Computed values

## gas-phase reaction AlMe2(NEtMe) → AlHMe2 + MeN=CHMe
transition-state theory on ωB97M(2)//PBE0-D3(BJ) results
remark: not checked against measurements; the saddle lies below the separated products
log10 of the high-pressure-limit unimolecular rate constant k∞ in s⁻¹ at 200 °C: -4.1
log10 of the high-pressure-limit unimolecular rate constant k∞ in s⁻¹ at 300 °C: -1.1
log10 of the high-pressure-limit unimolecular rate constant k∞ in s⁻¹ at 400 °C: 1.1

## reaction in water of the HF2⁻ anion with the silicon nitride model compound Si(NHSiH3)3-NH2 to break the Si–N bond, associative attack at 1 molar etchant, with 3 more water molecules included explicitly
ωB97M-V/SMD//B3LYP-D4 results
remark: this method missed its lab check; ωB97M-V's Si-N barriers are far below those from measured etch rates
effective activation Gibbs energy at 25 °C (maximum rise above the lowest preceding minimum, reactants included): 34.3 kJ mol⁻¹
lg(k/s⁻¹) per bond from Eyring theory at 25 °C and c(etchant) = 1 mol/L: 6.8
log_10 of the per-bond second-order Eyring rate constant (M⁻¹ s⁻¹) at 25 °C in the dilute limit: 6.8

## amorphous InGaO_x (In/Ga = 3/1), O atom (neighbours Ga at 1.83 Å (which has 4 O), In at 2.12 Å (5 O), In at 2.14 Å (6 O); 3.62 Å from the defect) at an O vacancy (charge 0; the missing O was bonded to 2 In and 1 Ga; nearest metals Ga at 1.6 Å, In at 2.0 Å, In at 2.6 Å, In at 2.9 Å and In at 3.7 Å)
r²SCAN ΔSCF results
remark: not checked against measurements; a learned potential made the glass
O 1s BE shift vs. mean O BE of the defect-free film: -0.04 eV

## gaseous GaBr3
HSE06-D3(BJ)//r²SCAN+rVV10 results
remark: only r2SCAN+rVV10 has a lab check's verdict
ΔE_dim per dimer, negative when the dimer is bound: -0.97 eV

## NH3 on am-SiO2 with a surface Si-CH3 concentration of 4.1×10¹⁴ cm⁻², associative (non-dissociative) adsorption at 0.69 nm⁻²
RPA+rSE@PBEsol//r²SCAN+rVV10 results
remark: not checked against measurements; one small patch, and a learned potential made the glass
adsorption energy E_ads (negative = exothermic): -0.35 eV

## Cu in Fm-3m, #225, substitutional Li atom
PBEsol results
remark: this method missed its lab check
relaxation volume: 0.3 Å^3
rate of change of formation energy with (111) in-plane biaxial tensile strain: -4 meV/%
∂E_form/∂ε for [100] uniaxial loading with free lateral relaxation, tensile strain positive: -1 meV/%

## gaseous AlCl3 in the saturated vapor over solid AlCl3, layered structure, space group C2/m, 2 formula units per primitive cell
rev-vdW-DF2 results
remark: this method missed its lab check on differences between like compounds; melting and decomposition are ignored; this functional's sublimation energies depend on the pseudopotentials
amount fraction at the temperature at which the equilibrium vapour pressure is 1 Torr: 0.0067

## gaseous CH2ClI, name: chloroiodomethane
B2GP-PLYP-D3(BJ)//ωB97X-D3(BJ) results
VIE: 9.67 eV
adiabatic ionisation energy: 9.65 eV

## HfF4 on W(110) precovered with 0.5 ML O in threefold hollow sites, (2×1) cell, associative (non-dissociative) adsorption at 0.88 nm⁻²
r²SCAN+rVV10 results
length of the shortest adsorbate-to-surface Hf-O bond: 2.26 Å
length of the shortest adsorbate-to-surface F-W bond: 2.17 Å
maximum change in Hf–F bond length upon adsorption: 0.199 Å

## zincblende GaSb in F-43m, #216, substitutional In impurity at the Ga site, electrically neutral, 1x10^20 defects/cc
r²SCAN + T-matrix and Boltzmann transport results
remark: this method missed its lab check
kL (T = 300 K, boundary scattering length 20 nm): 4.03 W/mK
kL (T = 300 K, boundary scattering length 100 nm): 8.63 W/mK
kL (T = 300 K, boundary scattering length 1000 nm): 17.0 W/mK

## amorphous GeO2, reaction Ge-O + H2 → Ge-H + H-O of one molecule with one Ge-O bond, at one 1.77 Å bond picked for a low transition state and for a low product, with the attacked Ge bonded to 4 O, and the leaving O to 2 Ge at an angle of 114° to the bond
r²SCAN+rVV10 results
remark: this method missed its lab check on reaction energies; a learned potential made the glass; reducing the cations instead may be far more favourable
reaction Gibbs energy at 25 °C and 1 bar partial pressure of each gas: -0.21 eV
reaction Gibbs energy at 400 °C and 1 bar partial pressure of each gas: 0.26 eV
reaction Gibbs energy at 900 °C and 1 bar partial pressure of each gas: 0.90 eV

## 4H-SiC in P63mc, Cl on C's site next to a vacancy of C, on the hexagonal site of C and the hexagonal site of C, net spin 0 μB at charge +1 and 1 μB at charge 0
HISS results
remark: such values missed their lab check
relaxation energy in charge state +1, from the equilibrium geometry of charge state 0: 0.82 eV
dimensionless Huang–Rhys coupling constant S for the defect relaxing in charge state +1 from its charge 0 geometry: 14
ħω_eff, charge state q = +1, along the +1/0 configuration coordinate: 54 meV
relaxation energy in charge state 0, from the equilibrium geometry of charge state +1: 0.58 eV
dimensionless Huang–Rhys coupling constant S for the defect relaxing in charge state 0 from its charge +1 geometry: 11
ħω_eff, charge state q = 0, along the +1/0 configuration coordinate: 50 meV

## H⁻ + NbO⁺ ion-pair channel of gas-phase Nb(O)H under electron impact
ωB97M-V//ωB97X-D3(BJ) results
remark: not checked against measurements
0 K thermochemical threshold energy: 8.99 eV

## amorphous-phase InGaZnO4, Zn atom (bonded to 4 O; to 5 O without the defect; 2.14 Å from the defect) at an O vacancy (charge +2; the missing O was bonded to 2 In and 1 Zn; nearest metals Zn at 2.1 Å, In at 2.2 Å, In at 2.4 Å, Ga at 3.1 Å and Ga at 3.4 Å)
LAK on r²SCAN geometries results
remark: such values missed their lab check; a learned potential made the glass; the sign means little, as η is near 1
C_Q (e²qQ/h) of ⁶⁷Zn: 21.3 MHz

## CaPd2P2 in I4/mmm, #139, r2SCAN lattice parameters and atomic positions
HSE06 results
average Fermi velocity: 8.15 ×10⁵ m/s

## (110)-oriented SrTiO3/BaTiO3 perovskite superlattice, 1 and 3 cation planes in turn, stress-free, space group Pm, pseudocubic axes a ≤ b
PBEsol results
remark: not checked against measurements
unit-cell dimension a: 3.970 Å
b-axis lattice constant: 3.970 Å
cell parameter along the c axis: 3.957 Å
volume per formula unit: 62.36 Å^3
⟨B–X–B⟩ angle (B = octahedral cation, X = bridging anion): 173.0 deg
largest cell-angle deviation Δθ_max from 90°: 0.2 deg